DFT-PBEsol run on cubic Zn4Se3S (No. 215) finished: theoretical band gap = 1.4 eV
optB88-vdW run on Ti3MoSi4C8 (R3m), at 6 GPa finished: N(E) within ~0.4 eV of EF = 0.235 states/eV per atom